{"formula": "Al4PtCo2Ir", "sg": "R-3m, #166", "xc": "hybrid DFT (HSE06)", "magnetic moment [μB per atom]": 0.30}
{"formula": "TaSn3TeSe7", "sg": "Pm, #6", "xc": "r2SCAN+D3(BJ)", "E_form [eV/atom]": -0.48}
{"formula": "Ir3Fe2", "sg": "C2/m, #12", "case": "up-up-down spin configuration", "xc": "WC", "magnetic moment [μB per atom]": 0.22}
{"formula": "Nb4GaC3", "sg": "P63/mmc", "xc": "DFT (r2SCAN)", "E_form [eV/atom]": -0.71}
{"formula": "Au3SrBa", "sg": "Amm2, #38", "case": "at 6 gigapascals", "xc": "DFT-PBEsol", "mean atomic volume [Å³ per atom]": 25.0}
{"formula": "Sc3C2", "sg": "P-3m1, #164", "xc": "DFT-PBEsol", "electronic DOS in a window of about ±0.2 eV centered on the Fermi energy [states/eV per atom]": 0.488, "isotropic shear modulus μ (Hill approximation) [GPa]": 37.65, "VRH Young's modulus [GPa]": 96.15, "C11 [GPa]": 214.2, "C12 [GPa]": 60.99, "C13 [GPa]": 21.47}
{"formula": "ScCdPS", "sg": "R3m, #160", "case": "in the unit cell of CdInPS", "xc": "B3LYP", "calculated E_gap [eV]": 3.08}
{"formula": "Zr3NbTi2Ge4", "sg": "Amm2", "case": "-1.6% biaxial strain in the (100) plane", "xc": "DFT (r2SCAN)", "a-axis lattice constant [Å]": 3.784, "cell length b [Å]": 9.674, "length of lattice vector c [Å]": 9.608, "calculated density [g cm⁻³]": 7.109, "average nearest-neighbor distance [Å]": 2.618, "minimum first-shell distance around Nb [Å]": 2.645}
{"formula": "Cu2Ag5", "sg": "I4/mmm, #139", "xc": "r2SCAN+SOC", "E_form [eV/atom]": 0.05}
{"formula": "CuScZr", "sg": "P4/nmm, #129", "xc": "DFT (r2SCAN)", "E_form [eV/atom]": -0.13}
{"formula": "RhSbS", "sg": "Pmn21, #31", "case": "uniaxial [100] strain of -1.5%", "xc": "hybrid DFT (HSE06)", "remark": "doubtful", "calculated direct gap Eg,dir [eV]": 1.523}
{"formula": "ordered AgAlS1.5Te0.5", "sg": "C2, #5", "case": "uniaxial [001] strain of +0.8%", "xc": "PET-MAD-S 1.6 (machine-learned potential)", "mean atomic volume [Å³ per atom]": 23.4}
{"formula": "SnTiS2Se2", "sg": "Cm, #8", "case": "-2.4% strain along [010], no Poisson relaxation", "xc": "r2SCAN+D3(BJ)", "electronic DOS in a window of about ±0.2 eV centered on the Fermi energy [states/eV per atom]": 0.180, "strain energy [meV/atom]": 4.467, "axial stress under uniaxial loading (tensile positive) [GPa]": -2.746}
{"formula": "Au4Ge", "sg": "I4/m, #87", "xc": "BEEF-vdW", "electronic DOS in a window of about ±0.2 eV centered on the Fermi energy [states/eV per atom]": 0.383}
{"formula": "CoPt2", "sg": "I41/amd", "case": "spins ferromagnetic", "xc": "DFT (r2SCAN)", "magnetic moment [μB per atom]": 0.96}
{"formula": "Mo4Pd4AgAu3", "sg": "C2", "xc": "PET-OMat-S (machine-learned potential)", "mean atomic volume [Å³ per atom]": 15.9}